1. SrPd₂GeSi (I4mm): DFT (r2SCAN) resistivity times mean free path along worst axis 12.2 ×10⁻¹⁶ Ω m²